a free-standing (001) film of 6 cation layers cut from polar orthorhombic (Pca21) ZrO2, polar axis c, at +1.5% biaxial strain, bare, faces named by its polarization as cut by r2SCAN+rVV10 (remark: not checked against measurements) -> σ_11 for bulk material strained to match the film (axis 1 along the 5.14 Å in-plane cell edge, tension positive) 6.47 GPa, bulk stress σ_yy at the same strain (y in-plane and perpendicular to the 5.14 Å cell edge, tension positive) 6.05 GPa, abs(σ_xy) of the bulk at equal strain (x ∥ 5.14 Å cell edge, xy = film plane) 0.02 GPa